Calculated properties

According to r²SCAN, Cu3 Ni1 [Pm-3m] has a G_Hill of 57.20 GPa, a Young's modulus E in the Hill approximation of 155.0 GPa, a second-order elastic constant C11 of 215.3 GPa, a second-order elastic constant C12 of 160.2 GPa, a second-order elastic constant C44 of 92.77 GPa and a VRH Poisson's ratio of 0.355.
According to MACE-MPA-0 (machine-learned potential), Al1 Bi2 O6 Sc1 [R-3] has a G_Hill of 65.22 GPa, a Young's modulus E in the Hill approximation of 160.6 GPa, a second-order elastic constant C11 of 216.8 GPa, a second-order elastic constant C12 of 76.10 GPa, a second-order elastic constant C13 of 30.23 GPa and a second-order elastic constant C33 of 197.0 GPa.
At the PET-OMAD-S (machine-learned potential) level, Li1 Mg2 Pt1 [Fm-3m] shows a G_Hill of 34.59 GPa, a Young's modulus E in the Hill approximation of 89.40 GPa, a second-order elastic constant C11 of 95.45 GPa, a second-order elastic constant C12 of 59.89 GPa, a second-order elastic constant C44 of 53.89 GPa and a VRH Poisson's ratio of 0.292.
At the SevenNet-l3i5 (machine-learned potential) level, NaLiTa2O6 [R3] shows a G_Hill of 65.16 GPa, a Young's modulus E in the Hill approximation of 161.7 GPa, a second-order elastic constant C11 of 194.2 GPa, a second-order elastic constant C12 of 45.54 GPa, a second-order elastic constant C13 of 63.46 GPa and a second-order elastic constant C33 of 204.2 GPa.
At the LDA level, aluminum tantalate [I-4m2] shows a G_Hill of 74.11 GPa, a Young's modulus E in the Hill approximation of 198.0 GPa, a second-order elastic constant C11 of 418.2 GPa, a second-order elastic constant C12 of 125.2 GPa and a second-order elastic constant C13 of 137.5 GPa.
According to Stillinger-Weber (force field), Hg1 S6 Zn5 [P3m1] has a G_Hill of 22.78 GPa, a Young's modulus E in the Hill approximation of 62.27 GPa, a second-order elastic constant C11 of 106.5 GPa, a second-order elastic constant C12 of 59.15 GPa, a second-order elastic constant C13 of 62.95 GPa and a second-order elastic constant C33 of 120.3 GPa.
At the GGA-PBE level, zinc-blende cadmium telluride [F-43m] shows a G_Hill of 13.81 GPa, a Young's modulus E in the Hill approximation of 36.73 GPa, a second-order elastic constant C11 of 47.13 GPa, a second-order elastic constant C12 of 30.24 GPa and a second-order elastic constant C44 of 19.20 GPa. Measurements on it find a shear modulus of 14.2 GPa, a Young's modulus of 37 GPa (zincblende), a C11 of 53.3 GPa (zinc blende), a C12 of 36.5 GPa (cubic, single crystal, 300 K, ultrasonic or resonance frequency) and a C44 of 20 GPa (single crystal).
At the PET-OMat-S (machine-learned potential) level, C1 N2 Nb1 Ti2 [I4mm] shows a G_Hill of 161.0 GPa, a Young's modulus E in the Hill approximation of 400.6 GPa, a second-order elastic constant C11 of 498.7 GPa, a second-order elastic constant C12 of 191.9 GPa, a second-order elastic constant C13 of 133.7 GPa and a second-order elastic constant C33 of 442.3 GPa.
At the MACE-MPA-0 (machine-learned potential) level, Cu1 Li2 O2 Tl1 [I4mm] shows a G_Hill of 12.80 GPa, a Young's modulus E in the Hill approximation of 35.57 GPa, a second-order elastic constant C11 of 86.33 GPa, a second-order elastic constant C12 of 42.80 GPa, a second-order elastic constant C13 of 39.31 GPa and a second-order elastic constant C33 of 70.40 GPa.
According to PET-OMat-S (machine-learned potential), Nb1 Si4 V3 [Pmmm] has a G_Hill of 66.40 GPa, a Young's modulus E in the Hill approximation of 175.9 GPa, a VRH Poisson's ratio of 0.325, a longitudinal sound velocity vl (polycrystalline) of 6.880 km s⁻¹, a transverse sound velocity vt of the polycrystalline aggregate of 3.506 km s⁻¹ and a Debye temperature (elastic) of 488.1 K.
At the PET-OMat-S (machine-learned potential) level, Al1 C2 Zr1 [P4/mmm] shows a G_Hill of 108.3 GPa, a Young's modulus E in the Hill approximation of 271.0 GPa, a second-order elastic constant C11 of 374.6 GPa, a second-order elastic constant C12 of 90.69 GPa, a second-order elastic constant C13 of 101.5 GPa and a second-order elastic constant C33 of 304.2 GPa.
At the GGA-PBE level, ZnSiSe3 [R3c] shows a G_Hill of 8.84 GPa, a Young's modulus E in the Hill approximation of 25.29 GPa, a second-order elastic constant C11 of 102.3 GPa, a second-order elastic constant C12 of 67.50 GPa, a second-order elastic constant C13 of 31.06 GPa and a second-order elastic constant C33 of 94.27 GPa.
According to GGA-PBE, zinc oxide [F-43m] has a G_Hill of 40.60 GPa, a Young's modulus E in the Hill approximation of 110.3 GPa, a second-order elastic constant C11 of 157.2 GPa, a second-order elastic constant C12 of 116.9 GPa and a second-order elastic constant C44 of 64.65 GPa. Experimentally, ZnO (P63mc) has a Young's modulus of 124 GPa (298 K). Experimentally, ZnO (wurtzite, P63mc) has a shear modulus of 43 GPa (single crystal, average computed from measured stiffnesses).
At the PET-OMat-S (machine-learned potential) level, Co1 Mg1 O2 [R-3m] shows a G_Hill of 102.4 GPa, a Young's modulus E in the Hill approximation of 248.7 GPa, a second-order elastic constant C11 of 289.8 GPa, a second-order elastic constant C12 of 78.26 GPa, a second-order elastic constant C13 of 66.68 GPa and a second-order elastic constant C33 of 301.2 GPa.
At the GGA-PBEsol level, Al1 B5 N6 [P3m1] shows a G_Hill of 261.0 GPa, a Young's modulus E in the Hill approximation of 620.0 GPa, a second-order elastic constant C11 of 733.0 GPa, a second-order elastic constant C12 of 136.7 GPa and a second-order elastic constant C13 of 81.78 GPa.
According to GFN1-xTB (tight binding), Mo1 S1 Se1 [P-3m1] (remark: doubtful: it relaxed to a cell whose proportions differ from the given one's by over 8%) has a G_Hill of 21.22 GPa, a Young's modulus E in the Hill approximation of 55.35 GPa, a second-order elastic constant C11 of 137.5 GPa, a second-order elastic constant C12 of 38.24 GPa and a second-order elastic constant C13 of 12.95 GPa.
According to PET-MAD-S 1.6 (machine-learned potential), Si2 Sn1 [Imma] has a G_Hill of 37.70 GPa and a Young's modulus E in the Hill approximation of 95.40 GPa.
According to MACE-MPA-0 (machine-learned potential), Cd2 O6 Si1 Sn1 [Fm-3m] has a G_Hill of 26.71 GPa, a Young's modulus E in the Hill approximation of 76.50 GPa, a second-order elastic constant C11 of 285.2 GPa, a second-order elastic constant C12 of 139.3 GPa, a second-order elastic constant C44 of 11.49 GPa and a VRH Poisson's ratio of 0.432.
According to MACE-MPA-0 (machine-learned potential), TiZr2NbSi8 [Pmm2] has a G_Hill of 94.08 GPa, a Young's modulus E in the Hill approximation of 231.8 GPa, a VRH Poisson's ratio of 0.232, a longitudinal sound velocity vl (polycrystalline) of 7.467 km s⁻¹, a transverse sound velocity vt of the polycrystalline aggregate of 4.411 km s⁻¹ and a Debye temperature (elastic) of 581.3 K.
According to SevenNet-0 (machine-learned potential), Zn3 Zr1 [Pm-3m] (keeping the TiZn₃ lattice) has a G_Hill of 41.84 GPa, a Young's modulus E in the Hill approximation of 113.9 GPa, a second-order elastic constant C11 of 174.7 GPa, a second-order elastic constant C12 of 117.8 GPa, a second-order elastic constant C44 of 54.22 GPa and a VRH Poisson's ratio of 0.361.
According to SevenNet-0 (machine-learned potential), β-Ag2Te [P21/c] has a G_Hill of 11.09 GPa, a Young's modulus E in the Hill approximation of 30.96 GPa, a VRH Poisson's ratio of 0.395, a longitudinal sound velocity vl (polycrystalline) of 2.816 km s⁻¹, a transverse sound velocity vt of the polycrystalline aggregate of 1.172 km s⁻¹ and a Debye temperature (elastic) of 137.8 K. Experimentally, Ag2Te (P21/c) has a Debye temperature of 150 K (α, monoclinic, 80 K).
According to PET-OMat-S (machine-learned potential), Ag1 Co2 Ni2 [R-3m] has a G_Hill of 65.53 GPa, a Young's modulus E in the Hill approximation of 173.3 GPa, a second-order elastic constant C11 of 292.4 GPa, a second-order elastic constant C12 of 132.8 GPa, a second-order elastic constant C13 of 85.21 GPa and a second-order elastic constant C33 of 280.1 GPa.
According to PET-OMat-S (machine-learned potential), C1 N2 Ta1 W2 [P3m1] has a G_Hill of 193.4 GPa, a Young's modulus E in the Hill approximation of 490.0 GPa, a second-order elastic constant C11 of 627.6 GPa, a second-order elastic constant C12 of 208.1 GPa, a second-order elastic constant C13 of 195.8 GPa and a second-order elastic constant C33 of 697.9 GPa.
At the LDA level, 2H-tungsten disulfide [P6₃/mmc] shows a G_Hill of 55.19 GPa, a Young's modulus E in the Hill approximation of 131.1 GPa, a second-order elastic constant C11 of 272.1 GPa, a second-order elastic constant C12 of 61.04 GPa and a second-order elastic constant C13 of 13.06 GPa. When WS2 (P63/mmc) is measured, the Young's modulus is 302.4 GPa (monolayer).